According to DFT (r2SCAN), the Σ33 (441)[1-10] symmetric tilt grain boundary in fcc Rh (remark: this method missed its lab check; a lower structure may exist; may depend on the cell's size) has an excess energy of the grain boundary per unit area of 1.396 J/m² and an interfacial excess volume per unit area of 0.23 Å. According to r2SCAN molecular dynamics, the recoil ejection of W from the surface of clean W(100) (one recoil event of 8.911 eV, momentum normal to the surface and toward the vacuum, outermost W held to the surface by 9 W–W bonds, 0.80 nm² cell at 0 K) has a sphere-integrated magnetic moment on the W after 17.16 fs of 1.68 μ_B, a sphere-integrated magnetic moment on the W after 37.05 fs of 2.96 μ_B, a sphere-integrated magnetic moment on the W after 60.09 fs of 3.70 μ_B, a sphere-integrated magnetic moment on the W after 82.45 fs of 3.97 μ_B, a sphere-integrated magnetic moment on the W after 114.15 fs of 4.18 μ_B and a sphere-integrated magnetic moment on the W after 150.06 fs of 4.32 μ_B. At the HSE06-D3(BJ)//r2SCAN+rVV10 level, MoO2Cl2 adsorbed on a full inhibitor layer of CF3COOH (bound by CF3COOH + OH* → C2O2F3* + H2O; 3.4 per nm²) on a-SiO2 slab with 4.1 surface OH per nm² (surface cell area 1.45 nm²) (remark: not checked against measurements; one patch of a glass that a learned potential made; the slab has a lower form) shows an adsorption energy for molecular (undissociated) adsorption, negative if favourable of -0.42 eV. At the PBE0-D3(BJ) level, the gas-phase reaction cyclo[CH2CH2CH2CH2CH2CH2CHCH] → cyclo[CH2CH2CH2CH2CHCHCHCH] + H2 (remark: the same calculation in ωB97M-V missed its lab check on main-group barriers) shows a ΔH‡_298 (single step) of 255.0 kJ/mol and an Eyring activation entropy at 298 K and 1 bar (single step) of -11 J/(mol K). At the rev-vdW-DF2 level, the band of the C-H stretch of CH bonded to two C and Ru (5 modes per cell) at the reacting site after the step Si-H* + RuCp2 → Si-Ru(C5H5)* + CpH on Si(100)-(2×1) with the dangling bond of each dimer atom saturated by H (1.2 nm² surface cell) (remark: not checked against measurements; the product may have lower forms) shows an integrated IR absorption intensity per cell, polarised along the surface normal of 0.3 km/mol. According to r2SCAN-D4//ωB97X-D3(BJ), the gas-phase dissociative ionization e⁻ + CrO2Cl2 → CrO2Cl + Cl⁺ + 2 e⁻ (remark: not checked against measurements; the double hybrid and the other functionals disagree) has a thermodynamic threshold (T = 0 K) of 16.44 eV. At the RPBE level, Bi at the Σ9 (221)[1-10] symmetric tilt grain boundary in fcc Al (one solute atom per 0.96 nm²) (remark: only its sign in r2SCAN was checked against measurements) shows a Rice-Wang change in cleavage work per impurity atom (negative when embrittling), impurity at its minimum-energy site on either cleaved surface of -1.55 eV. According to RPBE-D3//r2SCAN+rVV10, AlMe2Cl adsorbed on fluorinated rutile GeO2(110), with 5.6 terminal F and 5.6 bridging F per nm² (non-dissociative adsorption, θ = 0.93 nm⁻²) (remark: not checked against measurements; the gap nearly closes, so it's sensitive to the cell and method; depends on the slab's thickness; counts from the monomer, though the vapour can be largely dimers; at best metastable, as a reacted form is lower in r2SCAN+rVV10) has an E_slab+ads − E_slab − E_ads,free of -0.80 eV. According to hybrid DFT (HSE06), an Ir_i center in β-Si3N4 (M_tot = 0 μ_B at q = -1, M_tot = 1 μ_B at q = -2) (remark: one charge is never the lowest (negative U); such barriers missed their lab check, and real ones can be far lower) has a classical thermal barrier for electron capture from the 1D configuration-coordinate model, starting charge state -1 of 0.17 eV. At the ωB97X-D3(BJ) level, gaseous SO2Cl2⁻ (doublet, anion of: sulfuryl chloride) shows a charge on the S atom from Hirshfeld population analysis (HPA) of 0.40 e, a Hirshfeld partial charge on each oxygen atom of -0.33 e, a Hirshfeld partial charge on each chlorine atom of -0.36 e, a Hirshfeld spin density on S of 0.26, a Hirshfeld spin population per O atom of 0.05 and a Hirshfeld spin population per Cl atom of 0.32. At the LAK on r2SCAN geometries level, a Ga atom (neighbours O at 1.84, 1.84 and 1.87 Å; nearest metal Zn at 2.79 Å; 1.93 Å from the defect) with the most spin in its sphere at an O vacancy holding one H (charge 0; as H on metal; the missing O was bonded to 2 Ga and 1 Zn; nearest metals Zn at 1.4 Å, Ga at 1.9 Å, Ga at 2.3 Å, Zn at 3.1 Å and Zn at 3.7 Å) in amorphous In-Ga-Zn oxide (In:Ga:Zn = 1:3:2) (remark: a learned potential made the glass; this form is never the stable one in HSE06) shows a s-projected atomic spin population (PAW sphere) of 0.074 electrons, a p-electron spin moment of the atom within its PAW sphere of 0.105 electrons and a d contribution to the atomic spin moment inside the PAW sphere of 0.007 electrons. At the DFT (r2SCAN) level, sphalerite-structure AlN:Gd (8.33 at.% of cations) (no applied stress, one SQS realization with cell contents Al44Gd4N48) (remark: the same calculation in HSE06 missed its lab check; 4f levels left out) shows a computed energy band gap (counting any defect levels) of 3.53 eV.